First-principles data

Crystal  Space group  System  Method  Remark  Result
monoclinic HfO2  P21/c  Ti on Hf's site, net spin 1 μB at charge -1 and 2 μB at charge -2  DD-r2SCAN  -  mass-weighted lattice relaxation ΔQ between the -1 and -2 charge states 1.45 amu^½ Å; largest atomic displacement between the -1 and -2 charge states 0.11 Å
diamond cubic Si  Fd-3m  In on Si's site next to a vacancy of Si, net spin 0 μB at charge +1 and 1 μB at charge 0  r2SCAN  it has rearranged away from the named sites  mass-weighted lattice relaxation ΔQ between the +1 and 0 charge states 0.45 amu^½ Å; largest atomic displacement between the +1 and 0 charge states 0.02 Å
interstitial H near the interface of amorphous ZrO2 on amorphous Al2O3  -  2.7 Å into the amorphous Al2O3 from interface 1, bonded to 1 O at charge +1, bonded to 1 Al at charge -1  HSE06  one site in one model; this method missed its lab check; includes rebonding  1D configuration coordinate offset ΔQ, charge states +1/-1 10.9 amu^½ Å
InGaZnO4  P2/m, no. 10  Li–vacancy complex (Li_Zn–V_O), cations ordered, O site, first shell of 3 In + 1 Zn with mean distance 2.12 Å, m_tot = 0 μB at q = +1 and 1 μB at q = 0, metastable (not lowest-energy) state at q = +1  r2SCAN  one charge is never the lowest (negative U); one charge would lose its carrier to a band  mass-weighted lattice relaxation ΔQ between the +1 and 0 charge states 3.68 amu^½ Å; largest atomic displacement between the +1 and 0 charge states 0.17 Å
zinc-blende GaAs  F-43m, no. 216  Si–vacancy complex (Si_Ga–V_As), total spin moment of 1 μB in the +1 charge state and 0 μB in the 0 charge state  HSE06  one charge is never the lowest (negative U)  mass-weighted lattice relaxation ΔQ between the +1 and 0 charge states 2.76 amu^½ Å; largest atomic displacement between the +1 and 0 charge states 0.26 Å
4H-SiC  P6_3mc, no. 186  Si-on-C antisite, C(k) site, total magnetization 1 μ_B (q = +1) and 0 μ_B (q = 0)  HISS  -  mass-weighted lattice relaxation ΔQ between the +1 and 0 charge states 0.77 amu^½ Å; largest atomic displacement between the +1 and 0 charge states 0.06 Å
beta-Si3N4  P63/m  interstitial C, net spin 0 μB at charge +4 and 1 μB at charge +3  r2SCAN  an unsure charge correction; one charge would lose its carrier to a band  mass-weighted lattice relaxation ΔQ between the +4 and +3 charge states 1.39 amu^½ Å; largest atomic displacement between the +4 and +3 charge states 0.25 Å
interstitial H near the interface of amorphous SiO2 on amorphous InGaZnO4  -  4.1 Å into the amorphous SiO2 from interface 2, bonded to 1 O at charge +1, bonded to 1 Si at charge -1  HSE06  one site in one model; one charge is only metastable; not converged with the cell's size; this method missed its lab check; includes rebonding  1D configuration coordinate offset ΔQ, charge states +1/-1 17.2 amu^½ Å
interstitial H near the Si(001)/Si3N4 interface  -  d = 0.2 Å into Si from interface 2, N-bonded (1) for q = +1, Si-bonded (1) for q = -1  HSE06  one site in one model; one charge is only metastable; includes a wider rearrangement of the stack; its depth differs with its charge; this method missed its lab check; includes rebonding  1D configuration coordinate offset ΔQ, charge states +1/0 10.1 amu^½ Å
alpha-quartz SiO2  P3_221, no. 154  substitutional Zn impurity at the Si site, total spin moment of 2 μB in the +2 charge state and 1 μB in the +1 charge state  HSE06  it has rearranged away from the named sites; the same atoms are lower as another defect; the spin is unsure  mass-weighted lattice relaxation ΔQ between the +2 and +1 charge states 4.40 amu^½ Å; largest atomic displacement between the +2 and +1 charge states 0.39 Å
zinc-blende SiGe  -  Zn in an interstitial position, chemically ordered alloy, total spin moment of 0 μ_B in the +2 charge state and 1 μ_B in the +1 charge state  DD-r2SCAN  -  mass-weighted lattice relaxation ΔQ between the +2 and +1 charge states 0.44 amu^½ Å; largest atomic displacement between the +2 and +1 charge states 0.01 Å
oxygen vacancy near the a-Al2O3/a-InGa3Zn2O8 interface  -  at a depth of 3.0 Å in amorphous Al2O3 from interface 1, 3-fold coordinated by Al  HSE06  one site in one model; one charge is only metastable; a nearby site is lower; a lower state of another sort isn't counted; a lower structure may be missing; this method missed its lab check; includes rebonding  1D configuration coordinate offset ΔQ, charge states +2/0 9.3 amu^½ Å
C  Fd-3m, no. 227  Sb substitutional, total spin moment of 0 μB in the +1 charge state and 1 μB in the 0 charge state  DD-r2SCAN  -  mass-weighted lattice relaxation ΔQ between the +1 and 0 charge states 1.16 amu^½ Å; largest atomic displacement between the +1 and 0 charge states 0.09 Å
B4 ZnO  -  substitutional N impurity at the O site, total spin moment of 2 μB in the +3 charge state and 1 μB in the +2 charge state  DD-r2SCAN  one charge is never the lowest (negative U)  mass-weighted lattice relaxation ΔQ between the +3 and +2 charge states 3.64 amu^½ Å; largest atomic displacement between the +3 and +2 charge states 0.22 Å
zinc-blende InP  F-43m  vacancy of P, net spin 0 μB at charge +3 and 1 μB at charge +2  HISS  one charge is never the lowest (negative U)  mass-weighted lattice relaxation ΔQ between the +3 and +2 charge states 6.45 amu^½ Å; largest atomic displacement between the +3 and +2 charge states 0.30 Å
m-ZrO2  -  substitutional Re impurity at the Zr site, total spin moment of 3 μB in the 0 charge state and 2 μB in the -1 charge state  HSE06  -  mass-weighted lattice relaxation ΔQ between the 0 and -1 charge states 1.31 amu^½ Å; largest atomic displacement between the 0 and -1 charge states 0.14 Å
β-Ga2O3  C2/m, no. 12  substitutional Li impurity at the Ga site, 4-fold O-coordinated Ga site, mean distance 1.84 Å, total magnetic moment 2 μB for q = 0 and 1 μB for q = -1  r2SCAN  -  mass-weighted lattice relaxation ΔQ between the 0 and -1 charge states 2.35 amu^½ Å; largest atomic displacement between the 0 and -1 charge states 0.18 Å
diamond-cubic Ge  -  Zn in an interstitial position, total spin moment of 0 μB in the +2 charge state and 1 μB in the +1 charge state  HSE06  -  mass-weighted lattice relaxation ΔQ between the +2 and +1 charge states 0.56 amu^½ Å; largest atomic displacement between the +2 and +1 charge states 0.01 Å
interstitial H near the Si(110)/SiO2 interface  -  within amorphous SiO2, 5.2 Å off interface 2, attached to 1 O in charge state q = +1, to 1 Si in charge state q = -1  HSE06  one site in one model; one charge is only metastable; a lower state of another sort isn't counted; this method missed its lab check; includes rebonding  1D configuration coordinate offset ΔQ, charge states +1/0 3.8 amu^½ Å
H interstitial near the Al2O3/4H-SiC(0001) interface  -  3.7 Å into the amorphous Al2O3 from interface 1, the Si face, (0001), of 4H-SiC against Al2O3, bonded to 1 O at charge +1, bonded to 2 Al at charge -1  HSE06  one site in one model; its depth differs with its charge; this method missed its lab check; includes rebonding  1D configuration coordinate offset ΔQ, charge states +1/-1 6.8 amu^½ Å
interstitial H near the interface of pseudomorphic Si0.5Ge0.5 on Si(001)  -  1.4 Å into the Si from interface 1, bonded to 2 Si at charge +1, bonded to 1 Si at charge -1  HSE06  one site in one model; this method missed its lab check; includes rebonding  1D configuration coordinate offset ΔQ, charge states +1/-1 5.5 amu^½ Å
cubic Y2O3  Ia-3, no. 206  vacancy on the O sublattice, total spin moment of 1 μB in the +1 charge state and 0 μB in the 0 charge state  DD-r2SCAN  -  mass-weighted lattice relaxation ΔQ between the +1 and 0 charge states 1.72 amu^½ Å; largest atomic displacement between the +1 and 0 charge states 0.08 Å
HfZrO4  Pc, no. 7  substitutional Cu impurity at the Hf site, total spin moment of 1 μB in the -2 charge state and 0 μB in the -3 charge state  HISS  -  mass-weighted lattice relaxation ΔQ between the -2 and -3 charge states 2.57 amu^½ Å; largest atomic displacement between the -2 and -3 charge states 0.20 Å
corundum (Al2O3)  -  substitutional Br impurity at the O site, total spin moment of 1 μB in the 0 charge state and 0 μB in the -1 charge state  DD-r2SCAN  one charge is never the lowest (negative U)  mass-weighted lattice relaxation ΔQ between the 0 and -1 charge states 2.09 amu^½ Å; largest atomic displacement between the 0 and -1 charge states 0.22 Å
wurtzite AlN  -  substitutional Ge impurity at the N site, total spin moment of 2 μB in the +1 charge state and 1 μB in the 0 charge state  HISS  -  mass-weighted lattice relaxation ΔQ between the +1 and 0 charge states 1.66 amu^½ Å; largest atomic displacement between the +1 and 0 charge states 0.22 Å
V_N near the Al2O3/GaN(0001) interface  -  0.9 Å into the GaN from interface 2 (N-face (000-1) GaN against Al2O3), site bonded to 1 Al + 3 Ga  HSE06  one site in one model; not converged with the cell's size; this method missed its lab check; includes rebonding  1D configuration coordinate offset ΔQ, charge states +3/+1 8.0 amu^½ Å
vacant O site near the interface of (001)-oriented monoclinic HfO2 on amorphous SiO2  -  interface 1 + 3.4 Å into m-HfO2, 3 hafnium neighbours  HSE06  one site in one model; this method missed its lab check; includes rebonding  1D configuration coordinate offset ΔQ, charge states 0/-2 9.2 amu^½ Å
singly coordinated O bonded to one Al near the a-Al2O3/monolayer MoS2 interface  -  0.3 Å from interface 2 on the amorphous Al2O3 side  HSE06+D3(BJ)  one site in one model; a nearby site is lower; a lower state of another sort isn't counted; includes a wider rearrangement of the stack; not converged with the cell's size; this method missed its lab check; includes rebonding  1D configuration coordinate offset ΔQ, charge states +1/-1 30.0 amu^½ Å
an O vacancy near the interface of amorphous Al2O3 on amorphous InGaZn4O7  -  4.1 Å into the amorphous Al2O3 from interface 1, at a site bonded to 3 Al  HSE06  one site in one model; one charge is only metastable; the defect moves or rebonds away from this site; not converged with the cell's size; a lower structure may be missing; this method missed its lab check; includes rebonding  1D configuration coordinate offset ΔQ, charge states +2/0 17.5 amu^½ Å
interstitial H near the interface of GeO2 on Ge(001)  -  4.2 Å into the Ge from interface 1, bonded to 2 Ge at charge +1, bonded to 1 Ge at charge -1  HSE06  one site in one model; a metastable level; its rebonding leaves an atom further out short of a bond; this method missed its lab check; includes rebonding  1D configuration coordinate offset ΔQ, charge states 0/-1 11.1 amu^½ Å
nitrogen vacancy (V_N) in the vicinity of the Si2N2O/Si(001) interface  -  at a depth of 0.7 Å in amorphous Si2N2O from interface 2, 3-fold coordinated by Si  HSE06  one site in one model; one charge is only metastable; the defect moves or rebonds away from this site; this method missed its lab check; includes rebonding  1D configuration coordinate offset ΔQ, charge states +1/-1 10.8 amu^½ Å
an O vacancy near the interface of nitrided SiO2 on the polar faces of 4H-SiC  -  0.6 Å into the amorphous SiO2 from interface 2, the C face, (000-1), of 4H-SiC against nitrided SiO2, at a site bonded to 1 C + 1 Si  HSE06  one site in one model; one charge is only metastable; this method missed its lab check; includes rebonding  1D configuration coordinate offset ΔQ, charge states 0/-2 14.0 amu^½ Å